Calculated properties

BaSrRhP (barium strontium rhodium phosphide) (No. 38) was studied in r2SCAN+rVV10, where its plasma frequency ω<sub>p</sub> equals 0.77 eV, its rms Fermi velocity ⟨v_F²⟩^(1/2) equals 2.16 ×10⁵ m/s, its ρ<sub>0λ</sub> product equals 203 ×10⁻¹⁶ Ω m², its minimum plasma frequency equals 0.55 eV, its plasma frequency along the direction where it is highest equals 1.05 eV and its ρ<sub>0λ</sub> along the best axis equals 142 ×10⁻¹⁶ Ω m². Rb2Bi2PaS6 (C2/m) was studied in r2SCAN+rVV10, where its n(Rb 4p) per atom summed over filled states equals 6.0, its barycentre of the filled part of the Rb 4p band referenced to the valence band edge E<sub>v</sub> equals -12.14 eV, its n(Bi 6s) per atom summed over filled states equals 2.0, its barycentre of the filled part of the Bi 6s band referenced to the valence band edge E<sub>v</sub> equals -11.26 eV, its n(Bi 6p) per atom summed over filled states equals 2.1 and its n(Pa 6d) per atom summed over filled states equals 2.4. Within r2SCAN meta-GGA, Ba<sub>6</sub>Au<sub>5</sub>Sb (barium gold antimonide) (No. 71) is found to have an unscreened Drude ħω_p of 2.77 eV, a smallest principal value of unscreened ħω_p of 2.44 eV, a lowest bulk plasmon energy of 8.94 eV, a localized surface plasmon resonance quality factor −ε<sub>1</sub>/ε<sub>2</sub> at 633 nm of 0.13, a solar absorptance of an opaque sample of 53 % and a visible light transmittance of a 10 nm film of 46 %. the Mn-Ni-Pt compound MnNi<sub>4</sub>Pt (No. 216) was studied in r2SCAN meta-GGA, where its Fermi-level DOS including spin-orbit effects equals 0.94 per eV per atom and its cohesive energy with SOC equals 4.57 eV atom⁻¹. Within r2SCAN meta-GGA, Co2Ni2Pt7 (P-1) is found to have a size of the Ni NMR quadrupolar coupling C<sub>Q</sub> of 11.4 MHz and a highest pure quadrupole resonance frequency of nickel of 5.81 MHz. Within HSE06 hybrid DFT, RbAg<sub>2</sub>TcCl<sub>8</sub> (rubidium silver technetium chloride) (No. 2) is found to have a theoretical lowest direct bandgap of 0.12 eV. the Li-Pb compound Li<sub>8</sub>Pb<sub>3</sub> (No. 166) was studied in r2SCAN meta-GGA, where its minimum Li–Pb interatomic distance equals 2.83 Å and its smallest lithium–lithium separation d<sub>min</sub> equals 2.84 Å. Within r2SCAN+rVV10, ThPuBr<sub>5</sub> (thorium plutonium bromide) (No. 11) is found to have a thorium 6d density of states at the Fermi energy per eV per thorium atom of 0.18, a thorium 5f density of states at the Fermi energy per eV per thorium atom of 0.48, a plutonium 6d density of states at the Fermi energy per eV per plutonium atom of 0.19, a plutonium 5f density of states at the Fermi energy per eV per plutonium atom of 2.59 and a bromine 4p density of states at the Fermi energy per eV per bromine atom of 0.021. the Fe-Ni-Rh-Ir compound FeNiRhIr (No. 25) was studied in r2SCAN meta-GGA, where its magnetic moment equals 0.0 μB/atom. Within r2SCAN meta-GGA, the Ca-Rh-Ga compound Ca<sub>3</sub>Rh<sub>4</sub>Ga<sub>2</sub> (No. 12) is found to have a Bader volume averaged over Ca sites of 14.3 Å^3, a Bader volume averaged over Rh sites of 25.4 Å^3 and a Bader volume averaged over Ga sites of 18.8 Å^3. MnPtTeO6 (P-31c) was studied in r2SCAN+U, where its n(Te 5p) per atom summed over filled states equals 1.2, its barycentre of the filled part of the Te 5p band referenced to the valence band edge E<sub>v</sub> equals -6.39 eV, its n(O 2p) per atom summed over filled states equals 5.0 and its barycentre of the filled part of the O 2p band referenced to the valence band edge E<sub>v</sub> equals -3.73 eV. the Sc-Mg-Au-Al compound ScMg<sub>2</sub>Au<sub>4</sub>Al (No. 166) was studied in r2SCAN meta-GGA, where its absorption cross section per unit volume of a small sphere in water from 400 to 700 nm equals 17 μm²/μm³ and its absorption cross section per unit volume of a small sphere in water from 700 to 1350 nm equals 3.1 μm²/μm³. AgMg<sub>2</sub>Nb<sub>2</sub>O<sub>8</sub> (silver magnesium niobium oxide) (No. 2) was studied in r2SCAN meta-GGA, where its 11 component of the elastic stiffness tensor in Voigt notation equals 245 GPa, its 12 component of the elastic stiffness tensor in Voigt notation equals 92.2 GPa, its 13 component of the elastic stiffness tensor in Voigt notation equals 95.1 GPa, its 22 component of the elastic stiffness tensor in Voigt notation equals 187 GPa, its 23 component of the elastic stiffness tensor in Voigt notation equals 86.3 GPa and its 33 component of the elastic stiffness tensor in Voigt notation equals 191 GPa. ZrNbAu<sub>2</sub>Ge<sub>4</sub> (zirconium niobium gold germanide) (No. 99) was studied in r2SCAN meta-GGA, where its zirconium 4d density of states at the Fermi energy per eV per zirconium atom equals 0.44, its niobium 4d density of states at the Fermi energy per eV per niobium atom equals 0.54, its gold 5d density of states at the Fermi energy per eV per gold atom equals 0.053, its germanium 4s density of states at the Fermi energy per eV per germanium atom equals 0.023 and its germanium 4p density of states at the Fermi energy per eV per germanium atom equals 0.17. Within r2SCAN meta-GGA, the Ti-Zn compound TiZn<sub>12</sub> (No. 139) is found to have an average Bader charge of Ti of 1.25 e and an average Bader charge of Zn of -0.10 e. Within r2SCAN meta-GGA, double perovskite Ca<sub>2</sub>ScTaO<sub>6</sub> is found to have an average Bader charge of Ca of 1.60 e, an average Bader charge of Sc of 2.11 e, an average Bader charge of Ta of 3.00 e and an average Bader charge of O of -1.38 e. Within r2SCAN+U, CaBi<sub>2</sub>FeO<sub>6</sub> (calcium bismuth iron oxide) (No. 146) is found to have an energy separation to the next valence band of the same spin of 0.19 eV. Within r2SCAN meta-GGA, DyCr<sub>2</sub>Si<sub>2</sub> (dysprosium chromium silicide) (No. 139) is found to have an E<sub>form</sub> of -0.6 eV atom⁻¹. Within r2SCAN+rVV10, C8H11N3O4 (P21) is found to have an E(VB) − E(VB−1) of 0.05 eV. Within r2SCAN shifted to the HSE06 gap, Co5FeS8 (F-43m) is found to have a long-wavelength index of refraction of 3.67, an ion-clamped dielectric constant of 13.4, a real part of the complex refractive index at 589 nm of 5.38, a direct absorption edge (α = 1 μm⁻¹) of 1.98 eV, a theoretical offset of the absorption onset above the band gap of 0.64 eV and a direct absorption edge (α = 10 μm⁻¹) of 2.05 eV. Within r2SCAN meta-GGA, the Sr-Rh-Cu-Sn compound Sr<sub>2</sub>Rh<sub>4</sub>CuSn<sub>3</sub> (No. 115) (remark: metallic, and in good metals electrons carry most of the heat) is found to have a bulk modulus divided by modulus of rigidity of 3.18, a compressional wave velocity of 4.28 km/s, a S-wave velocity V<sub>S</sub> of 2.01 km/s, an average sound speed v<sub>avg</sub> of 2.27 km/s, a T<sub>Debye</sub> of 244 K and a minimum lattice thermal conductivity κ<sub>min</sub> of 0.60 W/m-K. Within r2SCAN meta-GGA, the Fe-Co-Rh-Ir compound FeCoRhIr (No. 47) is found to have a n(Ir 5d) per atom summed over filled states of 8.1 and an occupied Ir 5d band centre relative to E<sub>F</sub> of -3.19 eV. Cs2LiGaP2 (Ibam) was studied in r2SCAN+rVV10, where its size of the Li NMR quadrupolar coupling C<sub>Q</sub> equals 0.143 MHz, its highest pure quadrupole resonance frequency of lithium equals 0.072 MHz, its gallium electric field gradient (V<sub>zz</sub>) equals -0.64 ×10²¹ V/m², its EFG asymmetry parameter η at the Ga site equals 0.33, its size of the Ga NMR quadrupolar coupling C<sub>Q</sub> equals 2.65 MHz and its highest pure quadrupole resonance frequency of gallium equals 1.35 MHz. Sr<sub>4</sub>YTi<sub>3</sub>O<sub>12</sub> (strontium yttrium titanium oxide) (No. 229) was studied in r2SCAN meta-GGA, where its strontium electric field gradient (V<sub>zz</sub>) equals 2.01 ×10²¹ V/m², its EFG asymmetry parameter η at the Sr site equals 0.00, its size of the Sr NMR quadrupolar coupling C<sub>Q</sub> equals 14.8 MHz, its highest pure quadrupole resonance frequency of strontium equals 2.47 MHz, its yttrium electric field gradient (V<sub>zz</sub>) equals 0.00 ×10²¹ V/m² and its titanium electric field gradient (V<sub>zz</sub>) equals -9.21 ×10²¹ V/m².